DFT-r2SCAN run on intermetallic BaMn2Sn2 (space group I4/mmm), +0.75% shear strain between [100] and [001] (remark: without LO-TO splitting) finished: highest optical phonon frequency at Γ = 189 cm⁻¹
DFT-HSE06 run on intermetallic WNb (space group R3) finished: near-Fermi-level density of states (DOS, window half-width ≈ 0.2 eV) = 0.699 states/eV per atom
PET-OMat-S (machine-learned potential) run on strontium silver arsenide (SrAgAs) (space group P-6m2) finished: ω_max(Γ) of the simulation cell = 197.8 cm⁻¹
HSE06+D3 run on ZrS2Br2 (space group C2/m), -1% biaxial strain in the (001) plane finished: a = 6.685 Å, length of lattice vector b = 11.93 Å, lattice parameter c = 7.195 Å, theoretical density = 3.905 g/cm^3, mean distance to the closest neighbouring atom = 2.410 Å, shortest S–neighbor distance in the first coordination shell = 2.036 Å